Computed values

## tetragonal Si₂Zr₃ [#127]
r²SCAN results
average energy of a set of vacancies: 2.53 eV